Calculated properties

C-for-Ge/Si substitution at the Ti5Si3(0001)/Si0.5Ge0.5(111) heterointerface, impurity sheet density 1.88×10¹⁴ cm⁻² by r2SCAN (remark: another sort of site lies lower; the contact is strongly strained; a lone dopant may differ; an idealized interface; this method failed its lab check) -> energy change on moving from the main interface site to an interstitial site in the interior of Ti5Si3 -1.23 eV, relative energy (Si site in bulk-like Ti5Si3 vs. main interface site) 3.37 eV
O as an interstitial at the interface of Y3Si5(0001) on Si(111), 1.3×10¹⁴ per cm² by HSE06 (remark: another sort of site lies lower; an idealized interface; the same calculation in r2SCAN failed its lab check) -> E_rel of an interstitial in bulk Si vs. the main interface site 1.41 eV, E_rel of the interface interstitial vs. the main interface site 0.00 eV, energy change on moving from the main interface site to an interstitial site in the interior of Y3Si5 0.99 eV